When Bi4AsTe4Cl in C2/m is calculated with PBE+D3(BJ), the calculated bandgap is 0.0 eV. When W2Ta2Se3Te5 in P3m1 is calculated with DFT (r2SCAN) (remark: doubtful: it includes the strain energy of another functional's geometry), the heat of formation is -0.4 eV atom⁻¹.